Computed values

According to r²SCAN, CdGe2O5 (space group P-1) has an average on-site force constant of Cd of 136 N/m, an average on-site force constant of Ge of 491 N/m and an average on-site force constant of O of 265 N/m.

According to r2SCAN+rVV10, BiMgO2F (space group P4mm) has a centroid of the Bi-projected phonon DOS of 113 cm-1, a centroid of the Mg-projected phonon DOS of 365 cm-1, a centroid of the O-projected phonon DOS of 436 cm-1 and a centroid of the F-projected phonon DOS of 223 cm-1.